* GdSiO (C2/m), ε_[11-20] = -1%, uniaxial: HSE maximum local spin moment 6.931 μB, strain energy 0.964 meV atom⁻¹, uniaxial stress (tension positive) -1.735 GPa
* EuY₂O₄I (#123), cell parameters taken from EuSb₂O₄I: LDA+U+SOC maximum local spin moment 5.902 μB, magnitude of the largest atomic orbital magnetic moment 0.846 μB